Simulation summary

Zn5Ge [C2/m], keeping the Pd5Ge lattice / HSE03 / density of states within about 0.2 eV of the Fermi level 0.286 states/eV per atom
VAuGa2 [P4/mmm] / HSE06 / density of states within about 0.2 eV of the Fermi level 0.297 states/eV per atom / mean Fermi velocity 4.635 10⁵ m/s
Hf3S2Se2Te2 [P3m1], -0.75% equibiaxial strain in (0001) / rVV10 / density of states within about 0.2 eV of the Fermi level 0.241 states/eV per atom / energy relative to the unstrained cell 1.139 meV/atom / mean in-plane stress, positive in tension -0.823 GPa
WAl2 [Cmcm], under 3 GPa pressure / MN12-L / density of states within about 0.2 eV of the Fermi level 0.239 states/eV per atom